DFT results

According to PET-OMAD-S+D3(BJ) (machine-learned potential), Ga2In3ScAs6 (Cm) has a polycrystalline shear modulus in the Voigt-Reuss-Hill approximation of 19.09 GPa, an isotropic Young's modulus in the Voigt–Reuss–Hill (VRH) scheme of 51.77 GPa, a Hill-averaged Poisson ratio of 0.356, an isotropic aggregate V_P of 4.003 km s⁻¹, a polycrystalline shear wave velocity of 1.893 km s⁻¹ and a Θ_D (elastic) of 215.7 K.